First-principles data

CdInLiSe₃ (Cm, No. 8) by HSE06 hybrid DFT -> d_min(Cd–first shell) 2.620 Å, maximum first-shell bond length around cadmium 2.704 Å
Cd3Sn2Se2Te3 (C2/m) by r2SCAN meta-GGA -> d_min(Cd–first shell) 2.838 Å, maximum first-shell bond length around cadmium 3.100 Å
As₃Cd₂I (C2/c, No. 15) by r2SCAN meta-GGA -> d_min(Cd–first shell) 2.667 Å, maximum first-shell bond length around cadmium 3.016 Å
Cd₂HgMg₂Te₅ (Cm, No. 8) by r2SCAN meta-GGA -> d_min(Cd–first shell) 2.837 Å, maximum first-shell bond length around cadmium 2.846 Å
Cd₃Hg₂Se₂Te₃ (Cm, No. 8) by r2SCAN meta-GGA -> d_min(Cd–first shell) 2.655 Å, maximum first-shell bond length around cadmium 2.828 Å